Calculated properties

PET-OMat-S (machine-learned potential) run on ordered W0.5Mo0.5Ge0.5Si1.5 (P4mm, No. 99) finished: formation energy from the elements = -0.30 eV/atom
GGA-PBE run on AgZn2 (I4/mcm, No. 140) finished: formation energy from the elements = 0.19 eV/atom
revPBE+D3(BJ) run on NaAlSi (P4/nmm) (remark: doubtful: it includes the strain energy of another functional's geometry) finished: formation energy from the elements = -0.07 eV/atom
GGA-PBEsol run on ZrWC (P3m1, No. 156) finished: formation energy from the elements = -0.39 eV/atom
r²SCAN run on HfCl2 (Fm-3m) finished: formation energy from the elements = -0.95 eV/atom
r²SCAN run on ordered K0.75Na0.25I (Pm-3m, No. 221) (remark: doubtful: it includes the strain energy of another functional's geometry) finished: formation energy from the elements = -1.74 eV/atom
GGA-PBE run on LiAu5 (F-43m, No. 216) (remark: doubtful: it includes the strain energy of another functional's geometry) finished: formation energy from the elements = -0.13 eV/atom
PBE+D3 run on Cd2HgSeTe2 (I-4m2, No. 119) finished: formation energy from the elements = -0.45 eV/atom